DFT results

## elementary step HCl* → Cl* + H* on N/Mo(110) (N precoverage 8.0 nm⁻²), cell cross-section 1.12 nm^2
r2SCAN+rVV10//rev-vdW-DF2 results
remark: the same calculation in rev-vdW-DF2 missed its lab check on clean surfaces' barriers
reverse activation barrier from the separately adsorbed products: 1.84 eV